{"compound": "HF-induced Ga–O cleavage of Ga(OH)2(H2O)–OZn(OH)(H2O)2 in the aqueous phase (cluster representing an oxide of In, Ga, Zn or Sn, such as IGZO or ITO)", "system": "plus 3 explicit H2O, etchant conc. 1 M, route beginning with attachment of the incoming group to the metal", "method": "r2SCAN-D4/SMD//B3LYP-D4", "remark": "this method missed its lab check; includes the metal's uptake of water; the metal may hold too few waters; forms with a further bridge, which can be much lower, were left out", "G(reactant complex) − G(separated reactants) at 25 °C [kJ/mol]": -43.8, "G(TS1) − G(separated reactants) for Ga–F formation at 25 °C [kJ/mol]": -17.2, "Gibbs free energy of the intermediate (bond intact, new non-water ligand on the metal) relative to the separated reactants at 25 °C [kJ/mol]": -38.8, "Gibbs free energy change ΔG on going from the separated reactants to the second TS (Ga–O scission) at 25 °C [kJ/mol]": -6.6}
{"compound": "wet chemical oxidation of the Si-Si bond of Si(SiH3)F2-SiH3 (Si cluster model) with aqueous H2O2", "system": "no additional explicit waters, 1 M etchant, concerted oxidation", "method": "ωB97M-V/C-PCM//B3LYP-D4", "remark": "this method missed its lab check", "G(reactant complex) − G(separated reactants) at 25 °C [kJ/mol]": 24.5, "Gibbs free energy of the product complex relative to the separated reactants at 25 °C [kJ/mol]": -541.3}